DFT results

AsSb [P63/mmc] by vdW-DF3-opt1 (remark: doubtful: it includes the strain energy of another functional's geometry) → energy per atom referenced to the C2/m structure 121.5 meV per atom
lonsdaleite (C) [P63/mmc] by PET-OMAD-S (machine-learned potential) → energy per atom referenced to the C2/m structure -189.2 meV per atom
SrP [P63/mmc], starting from the NiAs-type structure by PET-OMAD-S (machine-learned potential) → energy per atom referenced to the C2/m structure 284.1 meV per atom